DFT results

According to RPBE//rev-vdW-DF2, Ru(CH3C(O)CHC(CH2)O) adsorbed on Ru(10-11) (remark: the same calculation in rev-vdW-DF2 missed its lab check) has an E_form using solid Ru and CH4, H2O and H2 gases as references of 6.65 eV.
At the r2SCAN level, an interstitial H2O (molecular or as 2 OH) in a-In-Ga-Zn-O with In:Ga:Zn = 3:1:2 (at a site beside a void where it rests at charge 0 as two hydroxyls, with O bonded to In at 2.19 Å, In at 2.21 Å, In at 2.27 Å, and O bonded to Zn at 2.03 Å, In at 2.10 Å, Fermi level at the conduction band minimum, against water vapour) (remark: a learned potential made the glass; not checked against measurements, and a related check on crystals missed; without dispersion; one site in one model; includes a lasting rearrangement of the glass) shows an E_f (q = 0) of -1.41 eV.
At the HSE06 level, O_i in amorphous InGaZnO4 with a low mass density of 5.53 g/cm³ (at a site where it rests at charge 0 as a peroxide ion, with O bonded to In at 2.29 Å, In at 2.29 Å, and O bonded to In at 2.12 Å, In at 2.22 Å, In at 2.31 Å, Fermi level at the conduction band minimum, against ½O2) (remark: a learned potential made the glass; not checked against measurements, and a related check on crystals missed; one site in one model) shows an E_f (q = 0) of 1.26 eV and an E_f (q = -2) of -1.17 eV.
At the DD-PBE0 level, one N atom replacing one O atom in amorphous In-Ga-Zn oxide (In:Ga:Zn atomic ratio 2:3:1) (fourfold O site in the pristine host with Ga at 1.98 Å and In at 2.14, 2.20 and 2.28 Å, E_F = E_C, ½N2 and ½O2 as references) (remark: a learned potential made the glass; not checked against measurements, and a related check on crystals missed; a single hole may be bound too weakly; one site in one model) shows an E_f (q = 0) of 5.06 eV.
According to r2SCAN+rVV10//rev-vdW-DF2, CoHCl/Co(0001) (remark: the same calculation in rev-vdW-DF2 missed its lab check) has a formation energy with respect to solid Co and gas-phase HCl of -1.01 eV.
At the r2SCAN level, interstitial O in amorphous In-Ga-Zn-O with an In:Ga:Zn atomic ratio of 1:3:6 (at a site where it rests at charge 0 as a peroxide ion, with O bonded to Zn at 1.92 Å, Zn at 1.95 Å, Zn at 2.24 Å, and O bonded to Zn at 1.98 Å, Zn at 2.10 Å, Fermi level at the conduction band minimum, against ½O2) (remark: a learned potential made the glass; not checked against measurements, and a related check on crystals missed; one site in one model) shows an E_f (q = 0) of 1.05 eV.
At the RPBE//rev-vdW-DF2 level, CH3C(CH)OH/Rh(111) (remark: the same calculation in rev-vdW-DF2 missed its lab check) shows a formation energy E_f with respect to gaseous CH4, H2O and H2 of 3.90 eV.
At the rev-vdW-DF2 level, Ti(cyclo[CCHCHCHCH]) adsorbed on Si-terminated C49-TiSi2(021) (axes a < c < b) (remark: this method missed its lab check) shows a formation energy relative to Ti(s), CH4(g) and H2(g) of 3.57 eV.
At the rev-vdW-DF2 level, SiI adsorbed on Mo(110) precovered with 16.9 Si per nm² (1.12 nm² cell) (remark: this method missed its lab check on clean surfaces; the surface itself rearranges) shows a formation energy E_f with respect to gaseous SiH4, HI and H2 of -1.23 eV and an adsorption energy penalty vs. the clean surface (positive = weaker binding) of 1.29 eV.
According to r2SCAN+rVV10//rev-vdW-DF2, Al/Co-terminated CoAl(110) with adsorbed CH3C(C)CH (remark: the same calculation in rev-vdW-DF2 missed its lab check; the slab's lower magnetic state isn't used) has a ΔE_form (ref. CH4(g) and H2(g)) of 4.44 eV.
According to HISS, N on O's site in amorphous In-Ga-Zn oxide (In:Ga:Zn = 3:1:1) (at an O site originally bonded to Zn at 1.91 Å, In at 2.02 Å, In at 2.03 Å, Fermi level at the conduction band minimum, against ½N2 and ½O2) (remark: a learned potential made the glass; not checked against measurements, and a related check on crystals missed; a single hole may be bound too weakly; one site in one model) has an E_f (q = 0) of 4.76 eV.
According to RPBE//rev-vdW-DF2, SiH2SiH2 adsorbed on Si-terminated IrSi(011) (axes b < a < c) (remark: the same calculation in rev-vdW-DF2 missed its lab check; an adsorbate has partly split; a pose with a barely broken bond is lower; some starts fell apart, so it may be short-lived) has a ΔE_form (ref. SiH4(g) and H2(g)) of -1.05 eV.
At the rev-vdW-DF2 level, PF2 adsorbed on the Si-terminated Mo3Si(110) surface (remark: this method missed its lab check) shows a formation energy E_f with respect to gaseous HF, PH3 and H2 of -1.79 eV.
At the HSE06 level, H_i near the SiO2/Si0.5Ge0.5(001) interface, Si0.5Ge0.5 strained to Si (5.6 Å into the amorphous SiO2 from interface 1, bonded to 1 O at charge +1, bonded to 1 Si at charge -1, Fermi level at the VBM of Si0.5Ge0.5, against H2 molecules) (remark: one site in one model; not checked against measurements) shows an E_f (q = +1) of 1.37 eV and an E_f (q = 0) of 2.48 eV.
According to r2SCAN, interstitial F in amorphous In-Ga-Zn-O with an In:Ga:Zn atomic ratio of 5:1:3 (fluoride site at q = -1, bond lengths F–Ga 1.99 Å and F–In 2.21 Å, E_F at the CBM, referenced to ½F2) (remark: a learned potential made the glass; not checked against measurements; one site in one model) has an E_f (q = -1) of -2.81 eV.
According to rev-vdW-DF2, an adsorbed H atom on Ir(111) in the presence of preadsorbed ethylcyclopentadienyl (2.5 nm⁻²) (surface cell area 1.61 nm²) (remark: this method missed its lab check on clean surfaces) has a formation energy relative to H2(g) of -0.43 eV.
At the r2SCAN+rVV10//rev-vdW-DF2 level, Ni(CH2CHCH)Cp adsorbed on Al/Ni-terminated NiAl(110) (remark: the same calculation in rev-vdW-DF2 missed its lab check) shows a formation energy relative to Ni(s), CH4(g) and H2(g) of 9.47 eV.
According to r2SCAN, F on O's site in amorphous In-Zn oxide (In:Zn = 1:5) (at an O site originally bonded to Zn at 1.94 Å, Zn at 1.94 Å, Zn at 2.03 Å, Zn at 2.14 Å, Fermi level at the conduction band minimum, against ½F2 and ½O2) (remark: a learned potential made the glass; not checked against measurements; one site in one model) has an E_f (q = +1) of -1.78 eV.
According to RPBE//rev-vdW-DF2, CF3C(O)CC(O)CF(O)O adsorbed on Cu(111) (remark: the same calculation in rev-vdW-DF2 missed its lab check) has a formation energy referenced to gas-phase H2O, CH4, HF and H2 of 14.47 eV.
At the r2SCAN level, H interstitial near the amorphous Hf0.5Zr0.5O2/amorphous SiO2 interface (4.5 Å from interface 1 in a-Hf0.5Zr0.5O2, bonded to 1 O for q = +2 and to 1 Hf + 1 Zr for q = -2, E_F at the VBM of a-Hf0.5Zr0.5O2, relative to H2 molecules) (remark: one site in one model; not checked against measurements) shows an E_f (q = +2) of -2.50 eV, an E_f (q = +1) of -2.82 eV and an E_f (q = -2) of 7.80 eV.
At the rev-vdW-DF2 level, Zn(dmap) adsorbed on Ni(111) (dmap: 1-dimethylamino-2-propoxide) (remark: this method missed its lab check) shows a formation energy (reference states: Zn(s), CH4(g), H2O(g), NH3(g), H2(g)) of 2.78 eV.
According to HSE06, interstitial C near the interface of SiO2 on the polar faces of 4H-SiC (0.7 Å into the 4H-SiC from interface 2, the C face, (000-1), of 4H-SiC against SiO2, bonded to 1 C + 3 Si at charge +2, bonded to 1 C + 1 H + 2 Si at charge -2, Fermi level at the VBM of 4H-SiC, against graphite) (remark: one site in one model; the defect moves or rebonds away from this site; its depth differs with its charge; not checked against measurements) has an E_f (q = -1) of 6.62 eV and an E_f (q = -2) of 10.28 eV.
According to RPBE//rev-vdW-DF2, single-atom O adsorbate on the Si termination of tetragonal MoSi2(112) (remark: the same calculation in rev-vdW-DF2 missed its lab check) has a ΔE_form (ref. H2O(g) and H2(g)) of -0.46 eV.
According to HSE06 (relaxed in HSE06), interstitial F in amorphous In-Ga-Zn-O with an In:Ga:Zn atomic ratio of 2:1:1 (at a site where it rests at charge -1 as a fluoride ion, with F bonded to Ga at 2.10 Å, In at 2.22 Å, Zn at 2.26 Å, Fermi level at the conduction band minimum, against ½F2) (remark: a learned potential made the glass; not checked against measurements; one site in one model) has an E_f (q = -1) of -3.21 eV.
At the RPBE//rev-vdW-DF2 level, Mo(N(CH3)2)(NH2) adsorbed on Mo/N-terminated β-Mo2N(001) (remark: the same calculation in rev-vdW-DF2 missed its lab check) shows an E_form using solid Mo and CH4, NH3 and H2 gases as references of 2.17 eV.
According to RPBE on r2SCAN geometries, a neutral missing Mo atom in molybdenum mononitride (space group Pnma) (chemical-potential range limited by precipitation of the pure elements or by vacancies forming spontaneously, without other compounds as competing phases) (remark: not checked against measurements; the perfect host can distort, which makes this less sure) has a Mo-rich formation energy of 0.53 eV and a N-rich formation energy of 0.09 eV.
At the r2SCAN+rVV10//rev-vdW-DF2 level, SiI2N(CH3)2 adsorbed on the Si-terminated NbSi2(10-12) surface (remark: the same calculation in rev-vdW-DF2 missed its lab check; some starts fell apart, so it may be short-lived) shows a formation energy relative to CH4(g), NH3(g), SiH4(g), HI(g) and H2(g) of -1.59 eV.
According to RPBE//rev-vdW-DF2, the Ta(CH3O)4 adsorbate on an ε-TaN(10-11) slab with N termination (remark: the same calculation in rev-vdW-DF2 missed its lab check) has an E_form using solid Ta and CH4, H2O and H2 gases as references of 0.32 eV.
At the DD-PBE0 level, one F atom replacing one O atom in amorphous In-Ga-Zn oxide (In:Ga:Zn atomic ratio 1:4:1) (for E_F at the conduction band minimum and ½F2 and ½O2 reservoirs, at the oxygen site formerly bound to gallium at 1.81, 1.93 and 1.94 Å) (remark: a learned potential made the glass; not checked against measurements; one site in one model; the ion has left its site, so it's more like an interstitial near a neutral vacancy) shows an E_f (q = -1) of 0.27 eV.
According to HSE06, oxygen vacancy near the a-HfO2/a-InGaZnO4 interface (distance to interface 1 = 3.7 Å, in a-HfO2, Hf coordination number 4, E_F − E_VBM(a-InGaZnO4) = 0, μ from the O2 molecule) (remark: one site in one model; a lower structure may be missing; not checked against measurements) has an E_f (q = +2) of -3.41 eV.
At the r2SCAN+rVV10//rev-vdW-DF2 level, Ni(cyclo[C(CHCH3)CHCHCHCH])(EtCp) adsorbed on Si-terminated NiSi2(111) (remark: the same calculation in rev-vdW-DF2 missed its lab check) shows a formation energy relative to Ni(s), CH4(g) and H2(g) of 15.16 eV.
According to rev-vdW-DF2, Co/Si-terminated CoSi(100) with adsorbed CH2C (remark: this method missed its lab check) has a ΔE_form (ref. CH4(g) and H2(g)) of 2.39 eV.